First-principles data

At the DFT (r2SCAN) level, Hf2ZrS4Te2 in P3m1 (at 4 GPa) shows a density of states within about 0.2 eV of the Fermi level of 0.208 states/eV per atom.
At the DFT (r2SCAN) level, Ru₂TbB₂ in I4/mmm shows a volume of 14.7 Å³ per atom.